Computed values

With DFT-PBEsol, we obtain for tetragonal ordered AlAs$_{0.8}$P$_{0.2}$ [No. 82] (remark: doubtful) an average electron effective mass of 0.31 mₑ. Calculations on monoclinic Li$_2$MgSiS$_4$ [No. 5] with PBEsol+D3 yield a mean atomic volume of 19.6 Å³/atom. Calculations on hexagonal ordered Mo$_{0.5}$W$_{0.5}$C [No. 187] with DFT (LDA) yield a formation energy of -0.23 eV per atom. With WC, we obtain for ScCr2AlO6 [R3] a magnetic moment of 0.60 μB/atom. With MACE-MPA-0 (machine-learned potential), we obtain for orthorhombic Zn$_3$STe$_2$ [No. 21] a bulk elastic modulus of 56 GPa. With PBEsol+DMFT, we obtain for FeCo5Ge2 [I4/mmm] a highest long-lived on-site d-electron moment in the paramagnetic (PM) phase of 2.566 μ_B and a largest instantaneous d-shell magnetic moment of 2.768 μ_B. With DFT-PBEsol, we obtain for orthorhombic MoV$_2$Si [No. 40] a mean atomic volume of 13.2 Å³/atom. With hybrid DFT (HSE06), we obtain for tetragonal Fe$_4$LaCaGe$_4$ [No. 123] (remark: doubtful: the cell isn't fully relaxed) a density of states within about 0.2 eV of the Fermi energy of 0.270 states/eV per atom, a spin polarisation in the vicinity of the Fermi level of -9.12 % and a maximum site-projected spin moment of 3.154 μ_B. With DFT (LDA), we obtain for tetragonal Al$_4$Ag$_2$PtIr [No. 99] a density of states within about 0.2 eV of the Fermi energy of 0.305 states/eV per atom. With r2SCAN+SOC, we obtain for CsScS2 [P63/mmc] (at 2 GPa) a calculated lowest direct bandgap of 2.912 eV. Calculations on orthorhombic Ni$_2$Mg [No. 62] with HSE12s yield a calculated band gap of 0.00 eV. With OFR2, we obtain for monoclinic Al$_2$InAsSb$_2$ [No. 8] an average electron effective mass of 0.07 mₑ. With RS-DDH, we obtain for C10H24P2O4 [C2/m] a calculated lowest direct bandgap of 7.082 eV. With SevenNet-0+D3(BJ) (machine-learned potential), we obtain for rhombohedral PbGaAlBr$_6$ [No. 146] (-0.5% [11$\bar{2}$0] uniaxial strain) a mean atomic volume of 32.7 Å³/atom. With DFT-PBEsol, we obtain for Pt2GaSi [P21/m] a formation energy of -0.75 eV per atom. With hybrid DFT (HSE06), we obtain for tetragonal SnZnK$_2$Se$_4$ [No. 121] an average electron effective mass of 0.27 mₑ.